Calculated properties

r²SCAN+D3(BJ) run on TaMoReSe6, As substituting for Se (next to 1 Mo and 2 Re) in a sheet, 1 in 18 (remark: doubtful) finished: ionization energy = 5.5 eV
WC run on Al₆P₅Sb (space group C2), (1 0 0) slab, film thickness 17.7 Å finished: ionization energy = 5.2 eV
PBEsol run on disodium diselenide (space group P6₃/mmc), (112̄0) slab, film thickness 9.3 Å finished: ionization energy = 4.0 eV
N12 run on Pb₂SnSSe₂ (space group Imm2), (1 0 0) slab, film thickness 8.4 Å finished: ionization energy = 4.2 eV
PBEsol run on CdSn₄Te₅ (space group I4), (1 1 0) slab, film thickness 13.9 Å finished: ionization energy = 4.2 eV
PBEsol run on CaCu₂S₂ (space group P3̄m1), (112̄0) slab, film thickness 15.4 Å finished: ionization energy = 4.0 eV
HISS run on Pb₄CdTe₅, (100)-oriented film, slab thickness ca. 8 Å, Miller indices {322} in the underlying cubic lattice, Se substitution at the outermost Te positions finished: ionization energy = 5.0 eV
PBEsol run on MgPb₂S₂Se (space group P3m1), (112̄0) slab, film thickness 10.1 Å finished: ionization energy = 4.5 eV
r2SCAN run on HfSe2, sheet finished: ionization energy = 5.9 eV
PBEsol run on TiSiC₂ (space group P4̄m2), (1 0 0) slab, film thickness 7.9 Å finished: ionization energy = 4.4 eV
HSE12 run on BaGaAlTe₄ (space group P4/nbm), (1 0 0) slab, film thickness 16.8 Å finished: ionization energy = 6.1 eV
r2SCAN run on ZrF4 (space group P21/c), (001) surface, 3.8 Å film finished: ionization energy = 10.7 eV
HSE06 run on Y2PtTe (space group R3m), (11-20) surface, 6.2 Å film finished: ionization energy = 3.3 eV
SOGGA run on In4Ga2Te3Se3 (space group Cm), sheet, 1 layer (remark: doubtful) finished: ionization energy = 5.2 eV
PBEsol run on In₅NP₄ (space group R3m), (112̄0) slab, film thickness 4.0 Å finished: ionization energy = 5.5 eV
SOGGA run on SrSbS₂I (space group P2₁/m), (1 1 0) slab, film thickness 8.4 Å finished: ionization energy = 5.9 eV
rev-vdW-DF2 run on Hf₃Ti₂S₂Se₈ (space group C2/m), 2D sheet, 1 layer thick finished: ionization energy = 5.7 eV
HISS run on Rb₂K₂BeAs₂, (112̄0)-oriented film, around 8 Å in thickness, indices relative to the ordered structure's axes, outermost Be exchanged for Zn finished: ionization energy = 3.2 eV
LDA run on SrAsH (space group P2₁/m), (1 1 0) slab, film thickness 15.8 Å finished: ionization energy = 3.8 eV
WC run on magnesium telluride (space group P4₂/mnm), (1 0 0) slab, film thickness 7.8 Å finished: ionization energy = 5.9 eV
r2SCAN run on Ga₄N₃As (space group Cm), (0 1 0) slab, film thickness 8.4 Å finished: ionization energy = 5.1 eV
optB88-vdW run on monoclinic zirconium oxide (space group P2₁/c), (1 1 0) slab, film thickness 7.3 Å finished: ionization energy = 6.3 eV
HSE06+D3 run on ZrSe₂I₂ (space group C2/m), 2D sheet, layer count 2 finished: ionization energy = 6.3 eV
PBEsol run on Sr₂N₂Cl (space group C2/c), (0 1 0) slab, film thickness 8.1 Å finished: ionization energy = 1.8 eV